| Crystal | System | Method | Remark | 200 °C forward rate constant, log10(k/s⁻¹) | 300 °C forward rate constant, log10(k/s⁻¹) | 400 °C forward rate constant, log10(k/s⁻¹) |
|---|---|---|---|---|---|---|
| Ru(acac)2(CO)2* → Ru(acac)(CO)2* + acac* step on Ru(0001) with 5.7 CO per 100 Å² preadsorbed | 1.59 nm² cell, acac: acetylacetonate | harmonic transition-state theory on rev-vdW-DF2 | this method missed its lab check on clean surfaces' barriers; a lower path may have been missed; DFT didn't follow the whole path; may be too fast, as any rise to the separated fragments isn't counted | 1.9 | 4.0 | 5.5 |